{"formula": "Sr2CuP2O8", "sg": "C2/m", "case": "neutral O vacancy (site 1 of 3), 26-atom cell", "xc": "HSE06", "remark": "not the ground state", "calculated energy separation between the highest filled and lowest empty states [eV]": 2.353, "total spin magnetic moment of the cell [μB]": 2, "max. atomic spin moment ms [μB]": 0.748}
{"formula": "As4 Ca3 Cu2 Mg2", "sg": "P-3m1, trigonal", "case": "scandium substitutional on calcium (9-fold site), 1 in every 9 substituted", "xc": "DD-r2SCANH", "calculated energy separation between the highest filled and lowest empty states [eV]": 0.000}
{"formula": "Pb8 S5 Se3", "sg": "P-1, triclinic", "case": "neutral selenium on the lead site (site 4 of 4), simulation box of 32 atoms", "xc": "PBEsol", "calculated energy separation between the highest filled and lowest empty states [eV]": 0.000}
{"formula": "Sn2Ge3S2Se3", "sg": "Cm", "case": "Pb substituting for Ge (site 1 of 3), 1 in 9", "xc": "TASK", "calculated energy separation between the highest filled and lowest empty states [eV]": 0.133}
{"formula": "Ge1 Si2", "sg": "P2_1/m, monoclinic", "case": "neutral silicon vacancy (site 3 of 4), simulation box of 48 atoms", "xc": "HSE06", "calculated energy separation between the highest filled and lowest empty states [eV]": 0.000}
{"formula": "Ru2 Sn1 Zr1", "sg": "P4/mmm, tetragonal", "case": "neutral ruthenium vacancy, simulation box of 32 atoms", "xc": "vdW-DF3-opt1", "calculated energy separation between the highest filled and lowest empty states [eV]": 0.000}
{"formula": "Li2 O1", "sg": "Pnma, orthorhombic", "case": "iridium substitutional on lithium (3-fold site), 12.5% Ir substitution", "xc": "vdW-DF-cx", "calculated energy separation between the highest filled and lowest empty states [eV]": 0.000}
{"formula": "MgHg5SeTe5", "sg": "Cm", "case": "Tl substituting for Hg (site 4 of 5), 10% Tl", "xc": "LDA", "calculated energy separation between the highest filled and lowest empty states [eV]": 0.000}
{"formula": "Na2HgSnSe4", "sg": "I-4", "case": "Ag substituting for Hg, 1 in 4", "xc": "DD-r2SCANH", "calculated energy separation between the highest filled and lowest empty states [eV]": 1.194, "total spin magnetic moment of the cell [μB]": 1, "max. atomic spin moment ms [μB]": 0.217}
{"formula": "Ge3 Si2 Sn1", "sg": "P6_3mc, hexagonal", "case": "neutral silicon vacancy (site 2 of 2), simulation box of 36 atoms", "xc": "LDA", "calculated energy separation between the highest filled and lowest empty states [eV]": 0.000}
{"formula": "Cd3 Hg2 Se1 Te4", "sg": "R3m, rhombohedral", "case": "arsenic substitutional on tellurium (next to 1 Cd and 3 Hg), 1 in every 16 substituted", "xc": "PBEsol", "calculated energy separation between the highest filled and lowest empty states [eV]": 0.000}
{"formula": "CsNa2Bi", "sg": "R-3m", "case": "neutral H interstitial, 32-atom cell", "xc": "vdW-DF3-opt1", "calculated energy separation between the highest filled and lowest empty states [eV]": 0.000}
{"formula": "chalcopyrite AgGaTe2", "case": "ruthenium substitutional on silver, 1 in every 8 substituted", "xc": "r²SCAN", "calculated energy separation between the highest filled and lowest empty states [eV]": 0.000, "calculated maximum bandgap in the neighbourhood of the Fermi energy [eV]": 0.202, "expt.": "undoped AgGaTe2 (chalcopyrite, I-42d): band gap = 1.32 eV (298 K, direct)"}
{"formula": "HfZrSSe3", "sg": "P3m1", "case": "I substituting for S (next to 3 Zr), 1 in 6", "xc": "DD-RSH-CAM", "calculated energy separation between the highest filled and lowest empty states [eV]": 0.000}
{"formula": "As3 Ga2 In1", "sg": "P-4m2, tetragonal", "case": "neutral gallium self-interstitial, simulation box of 24 atoms", "xc": "PBEsol+D3", "calculated energy separation between the highest filled and lowest empty states [eV]": 0.000}
{"formula": "As2 Ga2 In5 P5", "sg": "Cm, monoclinic", "case": "zinc substitutional on indium (site 1 of 5), 1 in every 15 substituted", "xc": "LDA", "calculated energy separation between the highest filled and lowest empty states [eV]": 0.000}
{"formula": "Nb2 O5", "sg": "P-1, triclinic", "case": "nickel substitutional on niobium, 1 in every 8 substituted", "xc": "HSE06", "calculated energy separation between the highest filled and lowest empty states [eV]": 0.835, "total spin magnetic moment of the cell [μB]": 3, "max. atomic spin moment ms [μB]": 1.295}
{"formula": "Ti3Al", "sg": "P63/mmc", "case": "W substituting for Al, 1 in 6", "xc": "r²SCAN", "calculated energy separation between the highest filled and lowest empty states [eV]": 0.000}
{"formula": "GaAl2PSb2", "sg": "P1", "case": "neutral Al vacancy (site 4 of 4), 24-atom cell", "xc": "r2SCAN+D3(BJ)", "calculated energy separation between the highest filled and lowest empty states [eV]": 0.000}
{"formula": "Ag1 In1 Se2", "sg": "R-3m, rhombohedral", "case": "calcium substitutional on indium, 14.3% Ca substitution", "xc": "PBEsol", "calculated energy separation between the highest filled and lowest empty states [eV]": 0.000}
{"formula": "La1 P1 S1 Zn1", "sg": "R-3m, rhombohedral", "case": "neutral zinc on the lanthanum site, simulation box of 32 atoms", "xc": "PBEsol", "calculated energy separation between the highest filled and lowest empty states [eV]": 0.000, "calculated maximum bandgap in the neighbourhood of the Fermi energy [eV]": 0.388}
{"formula": "zincblende CdSe", "sg": "F-43m, cubic", "case": "gold substitutional on cadmium, 1 in every 16 substituted", "xc": "PBEsol+D3(BJ)", "calculated energy separation between the highest filled and lowest empty states [eV]": 0.000}
{"formula": "Cd1 Mg1 Te2", "sg": "Pmm2, orthorhombic", "case": "bismuth substitutional on tellurium (site 6 of 6), 16.7% Bi substitution", "xc": "PBE0", "calculated energy separation between the highest filled and lowest empty states [eV]": 0.000}
{"formula": "Al1 In5 P1 Sb5", "sg": "P1, triclinic", "xc": "LDA", "calculated energy separation between the highest filled and lowest empty states [eV]": 0.000}
{"formula": "Pb3 Se3 Sn1 Te1", "sg": "Amm2, orthorhombic", "case": "neutral tellurium vacancy, simulation box of 32 atoms", "xc": "HSE06", "calculated energy separation between the highest filled and lowest empty states [eV]": 0.056}
{"formula": "As2 Ga6 In6 N9 P1", "sg": "P3m1, trigonal", "case": "distant dopant pair", "xc": "HSE06", "calculated energy separation between the highest filled and lowest empty states [eV]": 0.000}
{"formula": "Al2 Ru1", "sg": "I4/mmm, tetragonal", "case": "tantalum substitutional on ruthenium, 1 in every 9 substituted", "xc": "r2SCAN0", "calculated energy separation between the highest filled and lowest empty states [eV]": 0.000}
{"formula": "Ge3 Si5 Sn4", "sg": "Pm, monoclinic", "xc": "r²SCAN", "calculated energy separation between the highest filled and lowest empty states [eV]": 0.000}
{"formula": "Si5GeSn4", "sg": "I-4m2", "case": "neutral Sn vacancy (site 2 of 2), 30-atom cell", "xc": "LDA", "remark": "doubtful: a label or description may not fit the structure that was computed", "calculated energy separation between the highest filled and lowest empty states [eV]": 0.000}
{"formula": "NbS2F2", "sg": "P-1", "case": "neutral F vacancy (site 1 of 2), 30-atom cell", "xc": "HSE06+D3(BJ)", "calculated energy separation between the highest filled and lowest empty states [eV]": 1.541, "total spin magnetic moment of the cell [μB]": 1, "max. atomic spin moment ms [μB]": 0.608}
{"formula": "Ge1 Mg1 P2", "sg": "P-4m2, tetragonal", "case": "antimony substitutional on phosphorus, 1 in every 16 substituted", "xc": "LDA", "calculated energy separation between the highest filled and lowest empty states [eV]": 0.000}
{"formula": "Pd1 Si1 Zr1", "sg": "Pnma, orthorhombic", "case": "titanium substitutional on zirconium, 1 in every 8 substituted", "xc": "HSE06", "calculated energy separation between the highest filled and lowest empty states [eV]": 0.000}